First-principles data

An S atom (bonded to 3 W at 2.36 to 2.37 Å; 3.2 Å from the defect's centre; 1.4 Å into the monolayer WS2 from the other interface) at an S vacancy (charge 0; 1.5 Å into the monolayer WS2 from the interface) in a stack of a-HfO2/1L-WS2 heterostructure was studied in r2SCAN ΔSCF on HSE06+D3(BJ) geometries (remark: atoms' shifts narrowly missed their lab check; one small model of the interface), where its S 2p CLS referenced to the mean line inside the monolayer WS2 without the defect equals -0.18 eV.

Within CCSD(T)//ωB97X-D3(BJ), the gas-phase protolysis SiF2(OH)2 + H2O → SiF(OH)3 + HF is found to have a molar reaction enthalpy Δ_rH at T = 298 K of 38.3 kJ/mol.

Within PW6B95-D3(BJ)//ωB97X-D3(BJ), the gas-phase ligand-exchange reaction InHF2 + SiH4 → InH2F + SiH3F (remark: not checked against measurements) is found to have a singlet TS enthalpy relative to isolated reactants (T = 298 K) of -2.6 kJ/mol.

The reaction H(surface) + 1/2 Cl2(g) → Cl(surface) + 1/2 H2(g) on 4H-SiC(0001) with a full H monolayer on the surface Si atoms, after 9.2 nm⁻² of the H have been replaced by Cl (0.98 nm² slab cell) was studied in HSE06//r2SCAN+rVV10 (remark: r2SCAN+rVV10 missed its lab check on metals; a rebuilt layer, which a real surface needn't reach; on the hexagonally stacked one of this polytype's two terraces), where its mean energy of reaction for building up this coverage from zero equals -1.38 eV.

Within rev-vdW-DF2//r2SCAN+rVV10, ZnEt2 adsorbed on AlN(0001), with OH on three in four of the top Al atoms and H2O on the rest (molecular adsorption, coverage 1.00 nm⁻²) (remark: not checked against measurements; the slab has an unscreened polarization field; the surface is metastable, as it has a lower form) is found to have an E_ads (negative for stable adsorption) of -0.45 eV.

An In atom occupying a Ga lattice site complexed with an In atom occupying a Ga lattice site in beta-gallium(III) oxide (C2/m, #12) (charge 0, on the Ga site with 6 O at 1.94 to 2.07 Å, atom: O with 3 Ga at 1.85 to 1.95 Å, 3.3 Å from the defect) was studied in HSE06 ΔSCF on r2SCAN geometries (remark: such values missed their lab check), where its O 1s core-level shift relative to the same site in the perfect crystal equals 0.13 eV and its O 1s binding energy minus its site-averaged value in the defect-free lattice equals 0.26 eV.

Within rev-vdW-DF2, an ordered monolayer of the phosphonic acid C7H9O3P (R-PO(OH)2 → RPO3H* + ½ H2, R = benzyl) on bare Co(0001) (4.76 molecules per nm², 2 per cell) (remark: this kind of calculation missed its lab check; such tilts were far too large) is found to have an average cant angle of the tails, measured from the surface normal of 19.5 °.

Within hybrid DFT (HSE06), a Rh interstitial defect in alpha-aluminum oxide (R-3c, #167) (charge 0, spin 1/2, about C1 symmetry, nucleus: O with 4 Al at 1.89 to 2.01 Å and 1 Rh at 2.41 Å, 2.41 Å from the atom with the most spin) is found to have an oxygen-17 hyperfine interaction tensor eigenvalue closest to zero of -35.7 MHz, an intermediate-magnitude principal value of the ¹⁷O hyperfine tensor of -35.8 MHz, a ¹⁷O HFC principal value A_ii (greatest in magnitude) of -58.2 MHz and a core-polarization contribution to the ¹⁷O isotropic hyperfine coupling constant of 5.32 MHz.

Within LDA on r2SCAN+rVV10 geometries, a free-standing (010) film of 6 cation layers cut from antipolar orthorhombic (Pbca) Hf0.5Zr0.5O2 (indexed on a 10.0 × 5.2 × 5.1 Å cell, Hf and Zr in alternate planes, with 2 HF taken up on each face per 51 Å² cell) (remark: not checked against measurements; sensitive to the arrangement of H) is found to have an unsigned vacuum potential jump ΔV_vac between opposite faces of 0.06 eV.

The reaction Zr(OH)4* → Zr(OH)4(g) at the added Zr atom (originally bonded to 6 F) on (100) surface of β-ZrF4 with one ZrF4 unit added (1.54 nm² slab cell) was studied in HSE06-D3(BJ)//r2SCAN+rVV10 (remark: not checked against measurements), where its E_des of the etch product equals 2.84 eV.

In at the coincidence interface of Cu(111) with N-terminated wurtzite AlN(000-1) (substituting for Cu 0.8 Å from the interface plane, one solute atom per 0.72 nm², matched at 13:9 surface cells, rotated by 13.9°, AlN strained by -2.2% and -2.2%) was studied in DFT (r2SCAN) (remark: not checked against measurements; an idealized interface, with no sites tried inside the AlN; the cell's two interfaces act on each other across the thin layer), where its solute segregation energy, referenced to a substitutional site in bulk Cu (negative values favour segregation) equals -0.77 eV.

α-Ga2O3 in space group R-3c with Nb on 1.56% of its Ga sites, N(Nb) = 6.5×10²⁰ cm⁻³ (periodic neutral impurities, r2SCAN lattice of the undoped host, spin-orbit coupling neglected) was studied in LAK on r2SCAN geometries (remark: not checked against measurements; dopant states pin the Fermi level, so the carrier count is an estimate), where its band centre of the lowest spin-minority Nb d band within the conduction band, measured from the valence band maximum equals 5.80 eV, its E_d,min − E_V for the lowest minority-spin Nb d level in the conduction band equals 5.72 eV, its top of the lowest spin-minority Nb d-derived band in the CB, measured from the VBM equals 5.91 eV, its fractional occupation of the lowest minority-spin Nb d level in the CB equals 0.0 % and its localisation on the Nb atom of the lowest minority-spin Nb d band in the conduction band equals 67 %.

HF-mediated In–As bond scission in the InAs model cluster In(OH)2(H2O)-AsH2 in water (1 further explicit water, [etchant] = 1 M, path with the metal binding the incoming group first) was studied in LC-ωPBE-D3(BJ)/SMD//B3LYP-D4 (remark: this method missed its lab check; the change with temperature is unreliable; the metal has fewer neighbors than in many solids, so may react far more easily than its film; the metal may hold too few waters; ωB97M-V's barriers on metals are below measured ones), where its log10 k (Eyring, per bond, k in s⁻¹, 80 °C, 1 M etchant) equals 0.7.

A Ga atom (neighbours O at 1.82, 1.82 and 1.87 Å; H at 1.66 Å; nearest metal Ga at 3.05 Å; 1.66 Å from the defect) at an O vacancy holding one H (charge +1; as H on metal; the missing O was bonded to 2 Ga and 1 Zn; nearest metals Ga at 1.8 Å, Zn at 2.0 Å, Ga at 2.8 Å, Ga at 3.5 Å and Ga at 3.6 Å) in amorphous Ga-Zn oxide (Ga:Zn = 1:1) was studied in DFT (r2SCAN) (remark: such values missed their lab check; a learned potential made the glass), where its ⁷¹Ga quadrupolar coupling constant C_Q equals -12.1 MHz and its quadrupolar asymmetry equals 0.43.

Within rev-vdW-DF2//r2SCAN+rVV10, the etch step (*O)SiF3 + HF(g) + H2O(g) → *OH + H2O(g) + SiF4(g) (HF breaking the last Si-O back bond, with H2O as the proton's relay; once the site has reacted with 2 HF) on amorphous SiO2 (4.1 OH/nm²) (site with one Si atom initially bonded to three F (1.57, 1.57, 1.57 Å) and one O (1.59 Å), 1.45 nm² surface cell) (remark: r2SCAN+rVV10 missed its lab check on barriers; one patch of a glass that a learned potential made; one site of one small amorphous model; the surface is metastable, as it has a lower form) is found to have a reverse barrier height referenced to the adsorbed products of 0.18 eV.

Within hybrid DFT (HSE06), an Y atom occupying a La lattice site complexed with an Al atom occupying a La lattice site in A-type lanthana (charge +1, spin 1/2, about C1 symmetry, nucleus: La with 7 O at 2.34 to 2.84 Å, 4.62 Å from the atom with the most spin) (remark: a lower, rearranged state exists) is found to have a Voronoi spin population of the atom of 0.003 electrons and a net p-electron spin within the atom's projector augmented-wave sphere of 0.002 electrons.

Within r2SCAN+rVV10, a single W adatom on Cu(100) with Zn in a quarter of its top layer (remark: the adatom is metastable, as it's lower once it enters or rearranges the surface; functionals disagree on its spin; the added element's arrangement is assumed) is found to have an energy change when the adatom swaps with a surface atom of -1.517 eV.

Within r2SCAN ΔSCF on r2SCAN+rVV10 geometries, a C atom (bonded to H, 2 C and Ru; one of 4 alike) of intact adsorbed Ru(EtCp)2 on bare NiSi(010), in the setting Pnma, whose b is the shortest axis (coverage 0.44 per nm²) (remark: not checked against measurements; the thin slab distorts; the surface is metastable, as it has a lower form; partly dissociated, with a bond stretched by over 18%) is found to have a core-level C 1s binding-energy shift (relative to C bonded to H, 2 C and Ru in gaseous Ru(EtCp)2, a mean over 4 such atoms, after adding the adsorbate-free surface's work function) of -0.40 eV, an initial-state part of the C 1s shift (relative to C bonded to H, 2 C and Ru in gaseous Ru(EtCp)2, a mean over 4 such atoms, after adding the adsorbate-free surface's work function) of 1.66 eV and a final-state (screening) part of the C 1s shift (relative to C bonded to H, 2 C and Ru in gaseous Ru(EtCp)2, a mean over 4 such atoms, after adding the adsorbate-free surface's work function) of -2.06 eV.

Within optB88-vdW on rev-vdW-DF2 geometries, an ordered monolayer of the phosphonic acid C18H39O3P (R-PO(OH)2 → RPO3H* + ½ H2, R = octadecyl) on bare W(110) substrate (coverage 4.72 molecules nm⁻², 1 per surface cell) (remark: not checked against measurements) is found to have an energy of reaction per attached molecule starting from the unfunctionalised substrate and the gas (negative if downhill) of -5.00 eV.

A Ta atom occupying a Hf lattice site complexed with a Sn atom occupying a Hf lattice site in baddeleyite-type hafnia (charge 0, spin 1/2, about C1 symmetry, nucleus: Sn with 7 O at 2.05 to 2.44 Å, part of the defect and with the most spin) was studied in DD-PBE0 on HSE06 geometries (remark: this charge is never the stable one; the isotropic part lacks core polarization), where its ¹¹⁹Sn isotropic hyperfine parameter equals -23957 MHz and its anisotropic part (A∥ − a)/2 of the ¹¹⁹Sn hyperfine interaction equals -58.7 MHz.

Within optB88-vdW//rev-vdW-DF2, Al(C2H5)2Cl adsorbed on Al-terminated D023-ZrAl3(110) (remark: the same calculation in rev-vdW-DF2 missed its lab check on binding energies; some starts fell apart, so it may be short-lived) is found to have a Gibbs free energy change on adsorption (harmonic) at 200 °C and 10 Pa of -0.26 eV, a Gibbs free energy change on adsorption (harmonic) at 300 °C and 10 Pa of 0.02 eV and a Gibbs free energy change on adsorption (harmonic) at 400 °C and 10 Pa of 0.29 eV.

A Zn atom (bonded to 4 O; 2.60 Å from the defect) at interstitial H (charge -1; as a hydroxyl; nearest metals Zn at 2.2 Å, Zn at 2.4 Å, Zn at 2.5 Å, Zn at 2.6 Å and Zn at 2.7 Å) in a-GaZnO (Ga:Zn = 1:2) was studied in LAK on r2SCAN geometries (remark: such values missed their lab check; a learned potential made the glass; metals trap two of the electrons, and in HSE06 such forms are almost never as stable as charge +1; includes a lasting rearrangement of the glass), where its ⁶⁷Zn quadrupole coupling constant (C_Q) equals 36.4 MHz.

An O atom (bonded to 3 In; 3.42 Å from the defect) at interstitial H (charge -1; as a hydroxyl; nearest metals In at 2.6 Å, In at 2.6 Å, In at 2.7 Å, Zn at 2.9 Å and In at 2.9 Å) in amorphous In-Zn oxide (In:Zn = 5:1) was studied in HSE06 on r2SCAN geometries (remark: such values missed their lab check; a learned potential made the glass; it may ionize in a larger cell; metals trap two of the electrons, and in HSE06 such forms are almost never as stable as charge +1; includes a lasting rearrangement of the glass), where its nuclear quadrupole coupling constant C_Q of ¹⁷O equals 3.97 MHz.

Within r2SCAN+rVV10, a (111) SrTiO3/BaZrO3 perovskite SL (stacking: 2/2 cation planes, applied stress: none, space group: P1) (remark: not checked against measurements) is found to have an average Sr bond length of 2.810 angstrom, a minimum first-shell bond length R_min of Sr of 2.695 angstrom, an ECoN(Sr) of 11.3, a maximum Sr displacement from the ideal position of 0.14 angstrom, an average Ba bond length of 2.878 angstrom and a minimum first-shell bond length R_min of Ba of 2.771 angstrom.